Simulation summary

We ran HSE06-D3//r2SCAN+rVV10 on atomic O adsorbed on Ge(100)-(2×1), with one Cl on each dimer atom (coverage 0.78 per nm²) (remark: not checked against measurements; a bond of the surface opens) and found that its adsorption energy E_ads (negative = exothermic) is -5.21 eV and its adsorption energy relative to ½ O₂ is -2.50 eV.